* C54-TiSi2, point defect Ni_Ti: PBEsol (remark: not checked against measurements) ΔE^f (hydrostatic, ΔV/V0 = -1.5%) -75 meV, ΔE^f (hydrostatic, ΔV/V0 = +1.5%) 69 meV, E_f(ε) − E_f(0) for biaxial strain ε = -2% in the (001) plane -246 meV, E_f(ε) − E_f(0) for biaxial strain ε = +2% in the (001) plane 128 meV, ΔE^f (σ ∥ [100], ε = -1%) -66 meV, ΔE^f (σ ∥ [100], ε = +1%) 53 meV
* theta-Al2O3, point defect V_Al, lowest-energy configuration for each charge state: HSE06 (remark: a doubtful state; not checked against measurements) hydrostatic strain-induced shift in formation energy for charge state q = -3 at ΔV/V = -1.5%, with EF at the valence band maximum -24 meV, hydrostatic strain-induced shift in formation energy for charge state q = -3 at ΔV/V = +1.5%, with EF at the valence band maximum 6 meV, formation energy at -2% (001) biaxial strain relative to the unstrained crystal, charge state -3, Fermi level at the valence band maximum -536 meV, formation energy at +2% (001) biaxial strain relative to the unstrained crystal, charge state -3, Fermi level at the valence band maximum 356 meV, ΔEf (q = -3, EF = E_VBM) at -1% strain under uniaxial stress along [100] 24 meV, ΔEf (q = -3, EF = E_VBM) at +1% strain under uniaxial stress along [100] -32 meV
* wurtzite BeO (P63mc), interstitial H, in its lowest form at each charge: HSE06 (remark: not checked against measurements) hydrostatic strain-induced shift in formation energy for charge state q = -1 at ΔV/V = -1.5%, with EF at the valence band maximum 143 meV, hydrostatic strain-induced shift in formation energy for charge state q = -1 at ΔV/V = +1.5%, with EF at the valence band maximum -141 meV, formation energy at -2% (001) biaxial strain relative to the unstrained crystal, charge state -1, Fermi level at the valence band maximum 199 meV, formation energy at +2% (001) biaxial strain relative to the unstrained crystal, charge state -1, Fermi level at the valence band maximum -342 meV, ΔEf (q = -1, EF = E_VBM) at -1% strain under uniaxial stress along [100] 45 meV, ΔEf (q = -1, EF = E_VBM) at +1% strain under uniaxial stress along [100] -64 meV
* 4H-SiC, point defect Os_Si, lowest-energy configuration for each charge state: HSE06 (remark: not checked against measurements) hydrostatic strain-induced shift in formation energy for charge state q = +1 at ΔV/V = -1.5%, with EF at the valence band maximum 122 meV, hydrostatic strain-induced shift in formation energy for charge state q = +1 at ΔV/V = +1.5%, with EF at the valence band maximum -117 meV, formation energy at -2% (001) biaxial strain relative to the unstrained crystal, charge state +1, Fermi level at the valence band maximum 400 meV, formation energy at +2% (001) biaxial strain relative to the unstrained crystal, charge state +1, Fermi level at the valence band maximum -224 meV, change in defect formation energy at -1% strain under uniaxial stress along [100] for charge state +1, most favorable orientation, Fermi level at the VBM 119 meV, change in defect formation energy at +1% strain under uniaxial stress along [100] for charge state +1, most favorable orientation, Fermi level at the VBM -34 meV
* bcc Fe (Im-3m), Zr on Fe's site: RPBE (remark: this method missed its lab check) ΔE^f (hydrostatic, ΔV/V0 = -1.5%) 186 meV, ΔE^f (hydrostatic, ΔV/V0 = +1.5%) -180 meV, E_f(ε) − E_f(0) for biaxial strain ε = -2% in the (110) plane 300 meV, E_f(ε) − E_f(0) for biaxial strain ε = +2% in the (110) plane -248 meV, ΔE^f (σ ∥ [100], ε = -1%) 38 meV, ΔE^f (σ ∥ [100], ε = +1%) -36 meV
* baddeleyite-type HfO2, point defect H_i, lowest-energy configuration for each charge state: HSE06 (remark: not checked against measurements) hydrostatic strain-induced shift in formation energy for charge state q = +1 at ΔV/V = -1.5%, with EF at the valence band maximum 2 meV, hydrostatic strain-induced shift in formation energy for charge state q = +1 at ΔV/V = +1.5%, with EF at the valence band maximum -26 meV, formation energy at -2% (001) biaxial strain relative to the unstrained crystal, charge state +1, Fermi level at the valence band maximum 40 meV, formation energy at +2% (001) biaxial strain relative to the unstrained crystal, charge state +1, Fermi level at the valence band maximum -72 meV, ΔEf (q = +1, EF = E_VBM) at -1% strain under uniaxial stress along [100] -23 meV, ΔEf (q = +1, EF = E_VBM) at +1% strain under uniaxial stress along [100] 16 meV
* zinc-blende GaAs (F-43m), Cu on Ga's site next to O on As's site, in its lowest form at each charge: HSE06 hydrostatic strain-induced shift in formation energy for charge state q = -1 at ΔV/V = -1.5%, with EF at the valence band maximum -142 meV, hydrostatic strain-induced shift in formation energy for charge state q = -1 at ΔV/V = +1.5%, with EF at the valence band maximum 130 meV, ΔEf at -2% biaxial strain in the (001) plane, lowest-energy defect orientation, q = -1, EF = E_VBM -326 meV, ΔEf at +2% biaxial strain in the (001) plane, lowest-energy defect orientation, q = -1, EF = E_VBM 39 meV, change in defect formation energy at -1% strain under uniaxial stress along [110] for charge state -1, most favorable orientation, Fermi level at the VBM -139 meV, change in defect formation energy at +1% strain under uniaxial stress along [110] for charge state -1, most favorable orientation, Fermi level at the VBM -13 meV
* diamond cubic Si, (B_Si + Ni_i) complex, lowest-energy configuration for each charge state: HSE06 hydrostatic strain-induced shift in formation energy for charge state q = 0 at ΔV/V = -1.5% -114 meV, hydrostatic strain-induced shift in formation energy for charge state q = 0 at ΔV/V = +1.5% 108 meV, change in defect formation energy at -2% biaxial strain in the (001) plane, most favorable orientation, charge state 0 -250 meV, change in defect formation energy at +2% biaxial strain in the (001) plane, most favorable orientation, charge state 0 127 meV, change in defect formation energy at -1% strain under uniaxial stress along [110] for charge state 0, most favorable orientation -57 meV, change in defect formation energy at +1% strain under uniaxial stress along [110] for charge state 0, most favorable orientation 22 meV
* quartz (SiO2) (#154), point defect Be_Si, lowest-energy configuration for each charge state: HSE06 (remark: the supercell may bias an open shell's anisotropy; not checked against measurements) hydrostatic strain-induced shift in formation energy for charge state q = -1 at ΔV/V = -1.5%, with EF at the valence band maximum 15 meV, hydrostatic strain-induced shift in formation energy for charge state q = -1 at ΔV/V = +1.5%, with EF at the valence band maximum -22 meV, formation energy at -2% (001) biaxial strain relative to the unstrained crystal, charge state -1, Fermi level at the valence band maximum 82 meV, formation energy at +2% (001) biaxial strain relative to the unstrained crystal, charge state -1, Fermi level at the valence band maximum -127 meV, change in defect formation energy at -1% strain under uniaxial stress along [100] for charge state -1, most favorable orientation, Fermi level at the VBM 2 meV, change in defect formation energy at +1% strain under uniaxial stress along [100] for charge state -1, most favorable orientation, Fermi level at the VBM -54 meV
* fluorite-type CoSi2 (#225), point defect Au_Co: PBEsol (remark: not checked against measurements) ΔE^f (hydrostatic, ΔV/V0 = -1.5%) 218 meV, ΔE^f (hydrostatic, ΔV/V0 = +1.5%) -210 meV, E_f(ε) − E_f(0) for biaxial strain ε = -2% in the (001) plane 208 meV, E_f(ε) − E_f(0) for biaxial strain ε = +2% in the (001) plane -244 meV, ΔE^f (σ ∥ [100], ε = -1%) 32 meV, ΔE^f (σ ∥ [100], ε = +1%) -36 meV
* diamond (C), (N_C + V_C) complex, lowest-energy configuration for each charge state: HSE06 hydrostatic strain-induced shift in formation energy for charge state q = 0 at ΔV/V = -1.5% -2 meV, hydrostatic strain-induced shift in formation energy for charge state q = 0 at ΔV/V = +1.5% -10 meV, change in defect formation energy at -2% biaxial strain in the (001) plane, most favorable orientation, charge state 0 -165 meV, change in defect formation energy at +2% biaxial strain in the (001) plane, most favorable orientation, charge state 0 -161 meV, change in defect formation energy at -1% strain under uniaxial stress along [110] for charge state 0, most favorable orientation -84 meV, change in defect formation energy at +1% strain under uniaxial stress along [110] for charge state 0, most favorable orientation -53 meV
* monoclinic ZrO2, point defect Li_Zr, lowest-energy configuration for each charge state: HSE06 (remark: not checked against measurements) hydrostatic strain-induced shift in formation energy for charge state q = -3 at ΔV/V = -1.5%, with EF at the valence band maximum 103 meV, hydrostatic strain-induced shift in formation energy for charge state q = -3 at ΔV/V = +1.5%, with EF at the valence band maximum -68 meV, formation energy at -2% (001) biaxial strain relative to the unstrained crystal, charge state -3, Fermi level at the valence band maximum 426 meV, formation energy at +2% (001) biaxial strain relative to the unstrained crystal, charge state -3, Fermi level at the valence band maximum -341 meV, ΔEf (q = -3, EF = E_VBM) at -1% strain under uniaxial stress along [100] 133 meV, ΔEf (q = -3, EF = E_VBM) at +1% strain under uniaxial stress along [100] -133 meV
* HfZrO4 (Pc), Ti on Hf's site, an ordered alloy, in its lowest form at each charge: HSE06 (remark: the supercell may bias an open shell's anisotropy; not checked against measurements) hydrostatic strain-induced shift in formation energy for charge state q = -1 at ΔV/V = -1.5%, with EF at the valence band maximum -18 meV, hydrostatic strain-induced shift in formation energy for charge state q = -1 at ΔV/V = +1.5%, with EF at the valence band maximum 12 meV, formation energy at -2% (001) biaxial strain relative to the unstrained crystal, charge state -1, Fermi level at the valence band maximum -98 meV, formation energy at +2% (001) biaxial strain relative to the unstrained crystal, charge state -1, Fermi level at the valence band maximum 8 meV, ΔEf (q = -1, EF = E_VBM) at -1% strain under uniaxial stress along [100] -36 meV, ΔEf (q = -1, EF = E_VBM) at +1% strain under uniaxial stress along [100] 27 meV
* hexagonal La2O3 (#164), (N_O + H_i) complex, lowest-energy configuration for each charge state: HSE06 (remark: not checked against measurements) hydrostatic strain-induced shift in formation energy for charge state q = 0 at ΔV/V = -1.5% 63 meV, hydrostatic strain-induced shift in formation energy for charge state q = 0 at ΔV/V = +1.5% -62 meV, ΔE_form (-2% biaxial strain, (001) plane, q = 0) 129 meV, ΔE_form (+2% biaxial strain, (001) plane, q = 0) -130 meV, ΔEf (q = 0) at -1% strain under uniaxial stress along [100] 10 meV, ΔEf (q = 0) at +1% strain under uniaxial stress along [100] -12 meV
* beta-Ga2O3, point defect N_O, lowest-energy configuration for each charge state: HSE06 (remark: not checked against measurements) hydrostatic strain-induced shift in formation energy for charge state q = +1 at ΔV/V = -1.5%, with EF at the valence band maximum 59 meV, hydrostatic strain-induced shift in formation energy for charge state q = +1 at ΔV/V = +1.5%, with EF at the valence band maximum -57 meV, formation energy at -2% (001) biaxial strain relative to the unstrained crystal, charge state +1, Fermi level at the valence band maximum 411 meV, formation energy at +2% (001) biaxial strain relative to the unstrained crystal, charge state +1, Fermi level at the valence band maximum -288 meV, ΔEf (q = +1, EF = E_VBM) at -1% strain under uniaxial stress along [100] 107 meV, ΔEf (q = +1, EF = E_VBM) at +1% strain under uniaxial stress along [100] -102 meV
* 3C-Ag, point defect Nb_Ag: PBEsol (remark: this method missed its lab check) ΔE^f (hydrostatic, ΔV/V0 = -1.5%) 17 meV, ΔE^f (hydrostatic, ΔV/V0 = +1.5%) -14 meV, E_f(ε) − E_f(0) for biaxial strain ε = -2% in the (111) plane 30 meV, E_f(ε) − E_f(0) for biaxial strain ε = +2% in the (111) plane -5 meV, ΔE^f (σ ∥ [100], ε = -1%) 0 meV, ΔE^f (σ ∥ [100], ε = +1%) -4 meV
* wurtzite GaN (P63mc), Hf on Ga's site, in its lowest form at each charge: HSE06 (remark: not checked against measurements) hydrostatic strain-induced shift in formation energy for charge state q = +1 at ΔV/V = -1.5%, with EF at the valence band maximum 137 meV, hydrostatic strain-induced shift in formation energy for charge state q = +1 at ΔV/V = +1.5%, with EF at the valence band maximum -131 meV, formation energy at -2% (001) biaxial strain relative to the unstrained crystal, charge state +1, Fermi level at the valence band maximum 400 meV, formation energy at +2% (001) biaxial strain relative to the unstrained crystal, charge state +1, Fermi level at the valence band maximum -265 meV, ΔEf (q = +1, EF = E_VBM) at -1% strain under uniaxial stress along [100] 105 meV, ΔEf (q = +1, EF = E_VBM) at +1% strain under uniaxial stress along [100] -34 meV
* α-Ti (P63/mmc), Al on Ti's site: PBEsol (remark: this method missed its lab check) ΔE^f (hydrostatic, ΔV/V0 = -1.5%) -22 meV, ΔE^f (hydrostatic, ΔV/V0 = +1.5%) 21 meV, E_f(ε) − E_f(0) for biaxial strain ε = -2% in the (001) plane -53 meV, E_f(ε) − E_f(0) for biaxial strain ε = +2% in the (001) plane 47 meV, ΔE^f (σ ∥ [100], ε = -1%) -6 meV, ΔE^f (σ ∥ [100], ε = +1%) 10 meV
* β-Si3N4, point defect Ta_i, lowest-energy configuration for each charge state: HSE06 (remark: the supercell may bias an open shell's anisotropy; not checked against measurements) hydrostatic strain-induced shift in formation energy for charge state q = 0 at ΔV/V = -1.5% 94 meV, hydrostatic strain-induced shift in formation energy for charge state q = 0 at ΔV/V = +1.5% -90 meV, ΔE_form (-2% biaxial strain, (001) plane, q = 0) -115 meV, ΔE_form (+2% biaxial strain, (001) plane, q = 0) 147 meV, change in defect formation energy at -1% strain under uniaxial stress along [100] for charge state 0, most favorable orientation -17 meV, change in defect formation energy at +1% strain under uniaxial stress along [100] for charge state 0, most favorable orientation 21 meV
* zinc-blende SiGe (F-43m), Pd on Si's site, an ordered alloy, in its lowest form at each charge: HSE06 (remark: the same atoms are lower as another defect; the spin is unsure; not checked against measurements) hydrostatic strain-induced shift in formation energy for charge state q = 0 at ΔV/V = -1.5% 2 meV, hydrostatic strain-induced shift in formation energy for charge state q = 0 at ΔV/V = +1.5% -4 meV, change in defect formation energy at -2% biaxial strain in the (001) plane, most favorable orientation, charge state 0 -357 meV, change in defect formation energy at +2% biaxial strain in the (001) plane, most favorable orientation, charge state 0 -171 meV, change in defect formation energy at -1% strain under uniaxial stress along [110] for charge state 0, most favorable orientation -80 meV, change in defect formation energy at +1% strain under uniaxial stress along [110] for charge state 0, most favorable orientation -75 meV
* hafnon (HfSiO4), point defect V_Hf, lowest-energy configuration for each charge state: HSE06 (remark: a doubtful state; not checked against measurements) hydrostatic strain-induced shift in formation energy for charge state q = -4 at ΔV/V = -1.5%, with EF at the valence band maximum 283 meV, hydrostatic strain-induced shift in formation energy for charge state q = -4 at ΔV/V = +1.5%, with EF at the valence band maximum -332 meV, formation energy at -2% (001) biaxial strain relative to the unstrained crystal, charge state -4, Fermi level at the valence band maximum 238 meV, formation energy at +2% (001) biaxial strain relative to the unstrained crystal, charge state -4, Fermi level at the valence band maximum -544 meV, change in defect formation energy at -1% strain under uniaxial stress along [100] for charge state -4, most favorable orientation, Fermi level at the VBM 71 meV, change in defect formation energy at +1% strain under uniaxial stress along [100] for charge state -4, most favorable orientation, Fermi level at the VBM -115 meV
* rock-salt ZrN (Fm-3m), vanadium (V, which isn't a vacancy) on Zr's site: PBEsol (remark: not checked against measurements) ΔE^f (hydrostatic, ΔV/V0 = -1.5%) -135 meV, ΔE^f (hydrostatic, ΔV/V0 = +1.5%) 126 meV, E_f(ε) − E_f(0) for biaxial strain ε = -2% in the (001) plane -330 meV, E_f(ε) − E_f(0) for biaxial strain ε = +2% in the (001) plane 238 meV, ΔE^f (σ ∥ [100], ε = -1%) -64 meV, ΔE^f (σ ∥ [100], ε = +1%) 53 meV
* B20 CoSi (P213), Sb on Si's site: PBEsol (remark: a doubtful electronic state; not checked against measurements) ΔE^f (hydrostatic, ΔV/V0 = -1.5%) 218 meV, ΔE^f (hydrostatic, ΔV/V0 = +1.5%) -210 meV, E_f(ε) − E_f(0) for biaxial strain ε = -2% in the (001) plane 369 meV, E_f(ε) − E_f(0) for biaxial strain ε = +2% in the (001) plane -326 meV, ΔE^f (σ ∥ [100], ε = -1%) 64 meV, ΔE^f (σ ∥ [100], ε = +1%) -61 meV
* MgO (#225), point defect Cd_Mg, lowest-energy configuration for each charge state: HSE06 (remark: not checked against measurements) hydrostatic strain-induced shift in formation energy for charge state q = 0 at ΔV/V = -1.5% 142 meV, hydrostatic strain-induced shift in formation energy for charge state q = 0 at ΔV/V = +1.5% -136 meV, change in defect formation energy at -2% biaxial strain in the (001) plane, most favorable orientation, charge state 0 279 meV, change in defect formation energy at +2% biaxial strain in the (001) plane, most favorable orientation, charge state 0 -228 meV, change in defect formation energy at -1% strain under uniaxial stress along [110] for charge state 0, most favorable orientation 61 meV, change in defect formation energy at +1% strain under uniaxial stress along [110] for charge state 0, most favorable orientation -59 meV